Computed values

1. clean anatase TiO2(101), reaction Ti* + 4 CF3COOH(g) → Ti vacancy holding 4 H + Ti(CF3COO)4(g) at a top Ti atom (originally bonded to 5 O), 1.55 nm² cell: RPBE//r2SCAN+rVV10 (remark: r2SCAN+rVV10 missed its lab check on which materials etch; the last uptake includes an O atom's return to its site) overall ΔE per removed atom 0.42 eV